{"compound": "bare Ir(111)", "system": "surface Ir atom (bonded to 9 Ir, and to Hf of the adsorbate; 0.1 Å above the adsorbate-free surface's top heavy atom) beside the adsorbed product of the step Hf(NMe2)4 → Hf(NMe2)3* + NMe2*, coverage 0.98 per nm²", "method": "PBEsol ΔSCF on r2SCAN+rVV10 geometries", "remark": "its lab check passed, but had no case like this; the product may have lower forms", "binding energy E_b of the iridium 4f7/2 level with respect to the Fermi energy after calibration to one experimental line [eV]": 60.38, "Ir 4f7/2 relative binding energy (substrate line set to zero) [eV]": -0.43}